DFT results

According to rev-vdW-DF2, bilayer PtS2 (antiparallel, midway between AbC AcB and AbC BaC) (P⊥ = 4 GPa, sites bottom → top, anions uppercase) (remark: not checked against measurements; sensitive to the choice of valence shells) has a relative energy (enthalpy) vs. AbC AcB stacking of 57.53 meV per unit cell and a vdW gap d_vdW (atomic plane to atomic plane) of 2.550 Å.